First-principles data

zinc-blende BN, Mg–Mg complex (Mg_B–Mg_B), charge -1, spin 1/2, about C2v symmetry, nucleus: B with 4 N at 1.53 to 1.58 Å, 4.05 Å from the atom with the most spin, mean of 2 alike
functional: PBEsol on HSE06 geometries
a_iso(¹¹B): -2.55 MHz
¹¹B anisotropic hyperfine constant b (A∥ = a + 2b): 1.09 MHz
e²qQ/h for ¹¹B: -0.36 MHz
Voronoi atomic spin population ρ: 0.004 electrons